DFT results

Task: estimate the rev-vdW-DF2 result for H2O (space group C2221).
Answer: energy relative to the I41/amd structure 16.89 meV/atom